Simulation summary

We ran MACE-MPA-0 (machine-learned potential) on Ni3Sn (P63/mmc) (-2% uniaxial strain along [0001]) and found that its elastic strain energy is 3.487 meV atom⁻¹ and its uniaxial stress (tension positive) is -4.310 GPa.